* K3SiTe3 (space group C2/m, monoclinic): HSE06 hybrid DFT formation energy per atom -0.93 eV atom⁻¹
* Ba4TiSn2RuO12 (space group R-3m, rhombohedral): HSE06 hybrid DFT calculated energy band gap 2.29 eV
* Li3NiH6 (space group C2/m): vdW-DF2 (remark: doubtful: it includes the strain energy of another functional's geometry) formation energy per atom -0.31 eV atom⁻¹
* YCu2AlIn (space group I4mm), at 5 GPa: DFT (PBEsol) volume per atom 17.6 Å³/atom
* YRu3AlSn (space group P-6m2, hexagonal): PET-OMat-S (machine-learned potential) volume per atom 18.4 Å³/atom
* Ti5Fe4Ir (space group P4/mmm, tetragonal): SevenNet-0 (machine-learned potential) single-crystal elastic constant C44 9.07 GPa, Poisson's ratio νH in the Hill approximation 0.440, longitudinal wave velocity of the polycrystalline aggregate 5.120 km/s, polycrystalline transverse sound velocity 1.674 km/s, elastic-constant Debye temperature TD 239.0 K
* C2H6Cd (space group P21/c, monoclinic): MS1 (remark: doubtful) mh* (harmonic average over directions) 1.712 m0
* AgScSiSe4 (space group I-4): r2SCAN meta-GGA single-crystal elastic constant C13 24.51 GPa, single-crystal elastic constant C33 38.37 GPa, single-crystal elastic constant C44 13.11 GPa, Poisson's ratio νH in the Hill approximation 0.333, longitudinal wave velocity of the polycrystalline aggregate 3.239 km/s, polycrystalline transverse sound velocity 1.620 km/s